DFT results

1. CaAg2SiSe4 (I222), Li at the Ca position: hybrid DFT (HSE06) (0/-) CTL above the VBM 0.02 eV, (0/-) CTL below the CBM 0.78 eV